compound & symmetry & expt. & theory & remark & formation energy per atom [eV/atom] \\
\hline
double perovskite NaLa2TaO6 & - & - & MACE-MPA-0 (machine-learned potential) & - & -3.26 \\
Ag1 Au1 & P-6m2 & Ag0.5Au0.5 (alloy, Fm-3m): formation enthalpy = -0.95 kcal/mol (solid solution) & GGA-PBE & - & -0.04 \\
NiCoSi4 & P4/mmm & - & PET-OMat-S (machine-learned potential) & - & -0.43 \\
Ca1 O2 Se1 Ti1 & Pmm2 & - & SevenNet-0 (machine-learned potential) & doubtful: it relaxed to a cell whose proportions differ from the given one's by over 8% & -2.36 \\